1. K2NiF4-type dicalcium germanate (I4/mmm, no. 139), under biaxial strain of +0.75% in the (100) plane: HSE calculated smallest valence-to-conduction band gap at the same k-point 5.506 eV, optical transition energy (median) 11.56 eV, E_strain 1.161 meV/atom, avg. in-plane stress (+ = tension) 2.389 GPa
2. silver disilicate (P2/c, no. 13), +1.5% uniaxial strain parallel to [010]: r2SCAN0 calculated smallest valence-to-conduction band gap at the same k-point 2.727 eV, optical transition energy (median) 8.694 eV